Calculations on Ba2OI2 (Cmmm) with MACE-MPA-0+D3(BJ) (machine-learned potential) (remark: without LO-TO splitting) yield a highest zone-center phonon frequency of 325 cm-1.
Calculations on ordered Hg0.5Zn0.5Se (P3m1) (+3% shear strain between [11-20] and [1-100]) with DFT-PBEsol (remark: without LO-TO splitting) yield a highest zone-center phonon frequency of 207 cm-1.